bare TiN(100) versus amorphous SiO2 with 4.1 OH per nm², initial uptake of WF6 after the inhibitor acetylacetone (enol) (100 Pa; a full layer wherever it stays), precursor at 10 Pa by transition-state theory on optB88-vdW//r2SCAN+rVV10 (no better than guessing on published processes) (remark: r2SCAN+rVV10 missed its lab check on sticking probabilities; first steps on ideal surfaces, not a film's selectivity; one patch of a glass that a learned potential made; the slab has a lower form; this approach missed its lab check on selectivity; uptake on TiN(100) may be too high) -> log₁₀ of the uptake selectivity ratio, TiN(100) over SiO2, at 250 °C -9.8, log₁₀ of the uptake selectivity ratio, TiN(100) over SiO2, at 400 °C -7.7